Simulation summary

Compound & Space group & System & Method & Result \\
\hline
terlinguaite (Hg$_2$OCl) & - & p-type conduction & r2SCAN + spin-orbit coupling & thermoelectric power at 900 K and a carrier density of 1e+18 cm⁻³ 755 μV K⁻¹; thermoelectric power at 900 K and a carrier density of 1e+19 cm⁻³ 556 μV K⁻¹; thermoelectric power at 900 K and a carrier density of 1e+20 cm⁻³ 359 μV K⁻¹; thermoelectric power at 900 K and a carrier density of 1e+21 cm⁻³ 164 μV K⁻¹ \\
Pt$_7$Cu & Fm-3m & temperature: 600 K & r2SCAN meta-GGA & frequency below which phonons contribute 50% of κ$_L$ 65 cm^-1; frequency below which phonons contribute 90% of κ$_L$ 141 cm^-1 \\